AM05 predicts that Al<sub>2</sub>SeS (P2/m) has a directional harmonic mean hole mass ⟨1/m<sub>h</sub>*⟩⁻¹ of 1.025 m_0. vdW-DF-C09 gives Ag<sub>2</sub>MnF<sub>6</sub> (C2/m) (remark: doubtful) a directional harmonic mean hole mass ⟨1/m<sub>h</sub>*⟩⁻¹ of 3.637 m_0. mBJ gives B5NPAs3 (Imm2) a directional harmonic mean hole mass ⟨1/m<sub>h</sub>*⟩⁻¹ of 0.319 m_0. DFT-r2SCAN gives K<sub>6</sub>H<sub>2</sub>ClF<sub>3</sub> (Cm) (remark: doubtful) a directional harmonic mean hole mass ⟨1/m<sub>h</sub>*⟩⁻¹ of 6.561 m_0.